Calculated properties

Task: estimate the PBEsol result for a film with its surfaces parallel to the (001) planes of palladium diarsenide (thickness ≈ 9 Å, P substituted for the outermost As).
Answer: electron work function 4.83 eV

Task: estimate the r2SCAN+SOC result for P substituting for Se (next to 3 Ti) in a sheet of TaTi2Se6 (16.7% P).
Answer: electron work function 5.53 eV

Q: What does PBEsol give for the Ta2W2Mo (010) surface in Fmm2, orthorhombic (6.8 Å thick)?
A: The electron work function is 4.88 eV.

Q: What does WC give for the (10-10) surface of NiAs-type PtSb in P63/mmc (14.6 Å film)?
A: The electron work function is 4.50 eV.